Calculations on the (110) face of orthorhombic tridymite (SiO$_{2}$) in C222$_{1}$ (t$_{film}$ = 13.2 Å) with r2SCAN yield an electron affinity χ of 4.65 eV. In experiments on SiO2 (amorphous), the electron affinity is 0.9 eV (298 K).
With HSE06, we obtain for the (110) zinc-blende InN surface (t$_{film}$ = 14.1 Å) an electron affinity χ of 4.87 eV. In experiments on InN (P63mc), the electron affinity is 5.8 eV.